Calculated properties

ScTmGe2O7 [C2] by DFT-r2SCAN → me* (19° from [001]) 0.41 m_0, mn* at 19° to the bc-plane normal 0.51 m_0, electron effective mass along [010] 0.52 m_0
TiCrLaBaO6 [Pmma] by r²SCAN+U → electron effective mass along [010] 0.64 m_0, a-axis electron effective mass 7.5 m_0
CuI2Br4 [P1] by r²SCAN+rVV10 → effective electron mass at 14° to the [110] direction 0.36 m_0, effective electron mass at 15° to the [1−1−1] direction 1.4 m_0, effective electron mass at 19° to the [1−11] direction 13 m_0
C18H26Lu2N2O20 [P-1] by r²SCAN+rVV10 → electron effective mass along [1−10] 3.1 m_0, effective electron mass at 26° to the [110] direction 6.0 m_0